Simulation summary

Q: What does LDA give for L12 Ni3Pt (space group Pm-3m) (biaxial ε∥ = +2%, (110) plane)?
A: The computed bandgap is 0.00 eV.

Task: estimate the GGA-PBEsol result for Sc2Cu2STe3 (space group C2).
Answer: computed bandgap 0.00 eV

Task: estimate the HSE result for OsRbF6 (space group R-3m) (lattice parameters set to CsOsF6 values).
Answer: computed bandgap 3.72 eV

Q: What does HSE give for Ac4N2Se3 (space group C2/m) (remark: doubtful: it relaxed to a cell whose proportions differ from the given one's by over 8%)?
A: The computed bandgap is 2.23 eV.

Task: estimate the HSE result for cristobalite-type PNO (space group I2_12_12_1) (under biaxial strain of +2% in the (010) plane, other dimensions fixed).
Answer: computed bandgap 6.75 eV

Q: What does GGA-PBEsol give for Al2GaB2P5 (space group R3m) (lattice parameters set to GaAl2B2As5 values)?
A: The computed bandgap is 0.73 eV.

Q: What does HISS give for Ga4InAs3Sb2 (space group R3m) (remark: doubtful)?
A: The computed bandgap is 0.38 eV.

Q: What does SCAN give for Cd5SSe3Te (space group R3m) (+2.4% uniaxial deformation along [11-20])?
A: The computed bandgap is 0.19 eV.

Q: What does HSE give for rock-salt cadmium(II) sulfide (biaxial ε∥ = +1%, (110) plane)?
A: The computed bandgap is 1.15 eV.
As measured, unstrained CdS (wurtzite, P63mc) has a band gap of 2.42 eV (at Γ).

Q: What does rSCAN give for Pb4Te2BrCl3 (space group Cm)?
A: The computed bandgap is 2.09 eV.

Q: What does r2SCAN+D3(BJ) give for C2H6Zn (space group P21/c) (at 1 GPa)?
A: The computed bandgap is 4.60 eV.

Q: What does GGA-PBEsol give for GaCu2CaSi (space group I4mm)?
A: The computed bandgap is 0.00 eV.